Within r2SCAN+U, ordered W0.5Mo0.5O3 (No. 7) is found to have a shear modulus μ of 41.7 GPa and an elastic modulus of 95 GPa.

aluminium orthoborate (AlBO3) (No. 15) was studied in r²SCAN, where its shear modulus μ equals 190.6 GPa.

Within r²SCAN, cesium stannate (Cs2SnO3) (No. 63) is found to have a shear modulus μ of 19 GPa and an elastic modulus of 49 GPa.

Fe2PrB6 (No. 71) was studied in GGA-PBE, where its shear modulus μ equals 166 GPa and its elastic modulus equals 403 GPa.

Within r²SCAN, CrH3TeO6 (No. 146) is found to have a shear modulus μ of 83.7 GPa and an elastic modulus of 191 GPa.

Within r²SCAN, chromium(III) phosphide (CrP) (No. 62) is found to have a shear modulus μ of 92 GPa and an elastic modulus of 205 GPa.

OsZr3 (No. 23) was studied in r²SCAN, where its shear modulus μ equals 17 GPa and its elastic modulus equals 49 GPa.

Cu2GeO4 (No. 121) was studied in r²SCAN, where its shear modulus μ equals 44 GPa and its elastic modulus equals 117 GPa.

MgPbF6 (No. 148) was studied in r2SCAN+rVV10, where its shear modulus μ equals 28 GPa and its elastic modulus equals 66 GPa.

U2Mn (P6/mmm) was studied in r²SCAN, where its shear modulus μ equals 133 GPa and its elastic modulus equals 295 GPa.

chalcopyrite CuTlS2 was studied in r²SCAN, where its shear modulus μ equals 23 GPa and its elastic modulus equals 62 GPa.

NiThSi (No. 109) was studied in r²SCAN, where its shear modulus μ equals 42 GPa and its elastic modulus equals 113 GPa.

Within r²SCAN, KHgP (P63/mmc) is found to have a shear modulus μ of 21 GPa and an elastic modulus of 53 GPa.

Ge5As4 (No. 12) was studied in r²SCAN, where its shear modulus μ equals 18 GPa and its elastic modulus equals 43 GPa.

TlC8F (P3) was studied in r2SCAN+rVV10, where its shear modulus μ equals 74 GPa and its elastic modulus equals 180 GPa.

magnesium hexafluorostannate (MgSnF6) (No. 148) was studied in r2SCAN+rVV10, where its shear modulus μ equals 34 GPa and its elastic modulus equals 74 GPa.